Within r2SCAN+U, Ca2Fe2O7 (space group Imma) is found to have a compression modulus of 147 GPa.